DFT results

compound & symmetry & functional & remark & mixing enthalpy with respect to I4/mmm Ba$_2$TeH$_2$ and I4/mmm Ba$_2$SeH$_2$ [meV atom⁻¹] \\
\hline
Ba$_4$TeSeH$_4$ & Cmmm, orthorhombic & DFT (LDA) & doubtful: it includes the strain energy of another functional's geometry & 11.55 \\